According to hybrid DFT (HSE06), HgMg3S2Se2 in Pmm2 has a computed band gap of 2.33 eV.